Simulation summary

HSE06 run on MgSiSbAs (I212121) finished: computed band-gap energy = 1.27 eV